Calculated properties

1. rhombohedral PaSrCl6 [R-3, rhombohedral]: r2SCAN+rVV10 shifted to the HSE06 gap photon energy hν at the 1 per micron onset of direct absorption 4.76 eV, computed absorption edge offset above Eg 1.39 eV, photon energy hν at the 10 per micron onset of direct absorption 6.56 eV, α at 589 nm (direct transitions only) 0.00 per μm, limiting efficiency of a 0.5-micrometre-thick solar cell based on the direct absorption spectrum 0.3 %
2. monoclinic Ta2O9Te2 [P21/c, monoclinic]: r2SCAN shifted to the HSE06 gap photon energy hν at the 1 per micron onset of direct absorption 4.80 eV, computed absorption edge offset above Eg 0.10 eV, photon energy hν at the 10 per micron onset of direct absorption 4.99 eV, α at 589 nm (direct transitions only) 0.00 per μm, limiting efficiency of a 0.5-micrometre-thick solar cell based on the direct absorption spectrum 0.0 %
3. BiGaHfO5 [C2/c]: r2SCAN shifted to the HSE06 gap photon energy hν at the 1 per micron onset of direct absorption 3.72 eV, computed absorption edge offset above Eg 0.63 eV, photon energy hν at the 10 per micron onset of direct absorption 4.12 eV, α at 589 nm (direct transitions only) 0.00 per μm, limiting efficiency of a 0.5-micrometre-thick solar cell based on the direct absorption spectrum 1.0 %
4. triclinic CaH2Br2 [P-1, triclinic]: r2SCAN shifted to the HSE06 gap photon energy hν at the 1 per micron onset of direct absorption 6.29 eV, computed absorption edge offset above Eg 0.18 eV, photon energy hν at the 10 per micron onset of direct absorption 6.54 eV, α at 589 nm (direct transitions only) 0.00 per μm, limiting efficiency of a 0.5-micrometre-thick solar cell based on the direct absorption spectrum 0.0 %
5. RbLi2YBr6 [R3]: r2SCAN+rVV10 shifted to the HSE06 gap photon energy hν at the 1 per micron onset of direct absorption 5.55 eV, computed absorption edge offset above Eg 0.02 eV, photon energy hν at the 10 per micron onset of direct absorption 5.60 eV, α at 589 nm (direct transitions only) 0.00 per μm, limiting efficiency of a 0.5-micrometre-thick solar cell based on the direct absorption spectrum 0.0 %
6. Ag2PbSnF8 [P2/m]: r2SCAN shifted to the HSE06 gap photon energy hν at the 1 per micron onset of direct absorption 3.90 eV, computed absorption edge offset above Eg 0.20 eV, photon energy hν at the 10 per micron onset of direct absorption 6.28 eV, α at 589 nm (direct transitions only) 0.00 per μm, limiting efficiency of a 0.5-micrometre-thick solar cell based on the direct absorption spectrum 0.1 %
7. orthorhombic V2TlSbO8 [Pnma, orthorhombic]: r2SCAN shifted to the HSE06 gap photon energy hν at the 1 per micron onset of direct absorption 4.15 eV, computed absorption edge offset above Eg 0.00 eV, photon energy hν at the 10 per micron onset of direct absorption 4.67 eV, α at 589 nm (direct transitions only) 0.00 per μm, limiting efficiency of a 0.5-micrometre-thick solar cell based on the direct absorption spectrum 0.0 %
8. AuVO4 [Cc]: r2SCAN+rVV10 shifted to the HSE06 gap photon energy hν at the 1 per micron onset of direct absorption 3.24 eV, computed absorption edge offset above Eg 0.24 eV, photon energy hν at the 10 per micron onset of direct absorption 3.33 eV, α at 589 nm (direct transitions only) 0.00 per μm, limiting efficiency of a 0.5-micrometre-thick solar cell based on the direct absorption spectrum 2.4 %
9. monoclinic VHg2F8 [C2/m, monoclinic]: r2SCAN+U shifted to the HSE06 gap photon energy hν at the 1 per micron onset of direct absorption 3.52 eV, computed absorption edge offset above Eg 0.14 eV, photon energy hν at the 10 per micron onset of direct absorption 5.34 eV, α at 589 nm (direct transitions only) 0.00 per μm, limiting efficiency of a 0.5-micrometre-thick solar cell based on the direct absorption spectrum 0.4 %
10. orthorhombic MnAcO2S [Cmcm, orthorhombic]: r2SCAN shifted to the HSE06 gap photon energy hν at the 1 per micron onset of direct absorption 3.42 eV, computed absorption edge offset above Eg 0.16 eV, photon energy hν at the 10 per micron onset of direct absorption 4.04 eV, α at 589 nm (direct transitions only) 0.00 per μm, limiting efficiency of a 0.5-micrometre-thick solar cell based on the direct absorption spectrum 1.2 %
11. Tl3Sc(BO3)2 [P-3m1]: r2SCAN shifted to the HSE06 gap photon energy hν at the 1 per micron onset of direct absorption 3.45 eV, computed absorption edge offset above Eg 0.10 eV, photon energy hν at the 10 per micron onset of direct absorption 3.50 eV, α at 589 nm (direct transitions only) 0.00 per μm, limiting efficiency of a 0.5-micrometre-thick solar cell based on the direct absorption spectrum 1.4 %
12. monoclinic C17H17NO4Zn [C2, monoclinic]: r2SCAN+rVV10 shifted to the HSE06 gap photon energy hν at the 1 per micron onset of direct absorption 5.54 eV, computed absorption edge offset above Eg 0.39 eV, photon energy hν at the 10 per micron onset of direct absorption 5.92 eV, α at 589 nm (direct transitions only) 0.00 per μm, limiting efficiency of a 0.5-micrometre-thick solar cell based on the direct absorption spectrum 0.0 %